formula & space group & system & experimental value & method & calculated band gap [eV] \\
\hline
rutile SnO₂ & - & sheared by +3.6% between the [001] and [110] axes & unstrained SnO2 (P42/mnm): band gap = 3.5 eV (approximate) & LDA (VWN) & 1.02 \\
LaMgNi₂Ga₂ & P3̄m1, No. 164 & - & - & DFT (r2SCAN) & 0.00 \\